Computed values

With GGA-PBEsol, we obtain for PtCu5 (space group P4/mmm) a phonon-limited basal-plane resistivity at room temperature of 3.386 μΩ cm, a c-axis electron-phonon resistivity at room temperature of 3.326 μΩ cm, an electron-phonon coupling constant λ of 0.152 and an electron mean free path λ (300 K) of 26.60 nm. With r²SCAN, we obtain for tetragonal V2AuCu (space group P4/mmm) a phonon-limited basal-plane resistivity at room temperature of 22.37 μΩ cm, a c-axis electron-phonon resistivity at room temperature of 31.95 μΩ cm, an electron-phonon coupling constant λ of 0.501 and an electron mean free path λ (300 K) of 3.811 nm. Calculations on Zr3Cu4Ge2 (space group P-62m) with GGA-PBEsol (remark: doubtful) yield a phonon-limited basal-plane resistivity at room temperature of 82.11 μΩ cm, a c-axis electron-phonon resistivity at room temperature of 77.09 μΩ cm, an electron-phonon coupling constant λ of 0.259 and an electron mean free path λ (300 K) of 5.340 nm. Calculations on rhombohedral Sc2Al3Ge (space group R-3m) with r²SCAN yield a phonon-limited basal-plane resistivity at room temperature of 16.31 μΩ cm, a c-axis electron-phonon resistivity at room temperature of 18.99 μΩ cm, an electron-phonon coupling constant λ of 0.153 and an electron mean free path λ (300 K) of 14.12 nm. With GGA-PBEsol, we obtain for Y3AsS2 (space group P-3m1) (on the lattice of Sc3AsS2) a phonon-limited basal-plane resistivity at room temperature of 12.62 μΩ cm, a c-axis electron-phonon resistivity at room temperature of 14.88 μΩ cm, an electron-phonon coupling constant λ of 0.331 and an electron mean free path λ (300 K) of 10.77 nm. With r²SCAN, we obtain for rhombohedral Ag2Ni3Sn2 (space group R-3m) a phonon-limited basal-plane resistivity at room temperature of 10.22 μΩ cm, a c-axis electron-phonon resistivity at room temperature of 32.66 μΩ cm, an electron-phonon coupling constant λ of 0.353 and an electron mean free path λ (300 K) of 9.006 nm. Calculations on tetragonal W2IrCu (space group I4/mmm) with GGA-PBEsol (remark: doubtful) yield a phonon-limited basal-plane resistivity at room temperature of 57.55 μΩ cm, a c-axis electron-phonon resistivity at room temperature of 154.0 μΩ cm, an electron-phonon coupling constant λ of 2.480 and an electron mean free path λ (300 K) of 1.694 nm. With r²SCAN, we obtain for hexagonal Ta3C2Si (space group P63/mmc) a phonon-limited basal-plane resistivity at room temperature of 58.68 μΩ cm, a c-axis electron-phonon resistivity at room temperature of 41.62 μΩ cm, an electron-phonon coupling constant λ of 1.116 and an electron mean free path λ (300 K) of 2.316 nm. With r²SCAN, we obtain for trigonal LaZr3Al8 (space group P3m1) a phonon-limited basal-plane resistivity at room temperature of 43.19 μΩ cm, a c-axis electron-phonon resistivity at room temperature of 50.43 μΩ cm, an electron-phonon coupling constant λ of 0.212 and an electron mean free path λ (300 K) of 7.578 nm. With GGA-PBEsol, we obtain for tetragonal SrCuIn2Sn (space group I4mm) (on the lattice of SrAgIn2Sn) a phonon-limited basal-plane resistivity at room temperature of 10.79 μΩ cm, a c-axis electron-phonon resistivity at room temperature of 45.35 μΩ cm, an electron-phonon coupling constant λ of 0.223 and an electron mean free path λ (300 K) of 19.35 nm. With r²SCAN, we obtain for hexagonal YRhP (space group P-62m) a phonon-limited basal-plane resistivity at room temperature of 234.4 μΩ cm, a c-axis electron-phonon resistivity at room temperature of 116.2 μΩ cm, an electron-phonon coupling constant λ of 1.777 and an electron mean free path λ (300 K) of 1.614 nm. With r²SCAN, we obtain for TaV2Ga (space group P4/mmm) a phonon-limited basal-plane resistivity at room temperature of 32.34 μΩ cm, a c-axis electron-phonon resistivity at room temperature of 29.36 μΩ cm, an electron-phonon coupling constant λ of 0.315 and an electron mean free path λ (300 K) of 5.073 nm. Calculations on LaSiAl (space group P63/mmc) with GGA-PBEsol yield a phonon-limited basal-plane resistivity at room temperature of 24.89 μΩ cm, a c-axis electron-phonon resistivity at room temperature of 40.67 μΩ cm, an electron-phonon coupling constant λ of 0.164 and an electron mean free path λ (300 K) of 14.34 nm. With r²SCAN, we obtain for trigonal Hf2TaW2N5 (space group P3m1) (on the lattice of Ti2TaW2N5) a phonon-limited basal-plane resistivity at room temperature of 24.35 μΩ cm, a c-axis electron-phonon resistivity at room temperature of 152.8 μΩ cm, an electron-phonon coupling constant λ of 0.301 and an electron mean free path λ (300 K) of 7.273 nm. Calculations on hexagonal YTiPt4Al2 (space group P-6m2) (on the lattice of YScPt4Al2) with GGA-PBEsol yield a phonon-limited basal-plane resistivity at room temperature of 26.59 μΩ cm, a c-axis electron-phonon resistivity at room temperature of 71.09 μΩ cm, an electron-phonon coupling constant λ of 0.395 and an electron mean free path λ (300 K) of 4.913 nm. With r²SCAN, we obtain for trigonal Mg2Pd3Sn (space group P-3m1) a phonon-limited basal-plane resistivity at room temperature of 8.643 μΩ cm, a c-axis electron-phonon resistivity at room temperature of 8.217 μΩ cm, an electron-phonon coupling constant λ of 0.337 and an electron mean free path λ (300 K) of 13.24 nm.